In₂Sn₅ (C2/m), -1% uniaxial strain parallel to [100] by DFT-PBE -> V/N 28.1 Å³ per atom